BeB2C2 (No. 59), Hg incorporated on the B sublattice (site 3 of 3), 1 in 16 by HSE06 (remark: doubtful: it includes the strain energy of another functional's geometry) => energy of substitution 8.96 eV
(0 0 1) Au6Ag5Cu surface (No. 71), 12.1 Å film by HSE06 => E_vac − EF 4.48 eV
(1 0 0) BaPd2Ag4 surface (No. 139), 10.5 Å film by r2SCAN+SOC (remark: doubtful: it includes the strain energy of another functional's geometry) => surface energy per unit area 0.78 J/m²
CaRu2As2 (No. 139), Sb incorporated on the As sublattice, 1 in 10 by r²SCAN => a-axis length 4.207 Å, c 10.46 Å, avg. dopant–NN distance (5 neighbors) 2.607 Å, ΔV/V (per-atom volumes) 1.986 %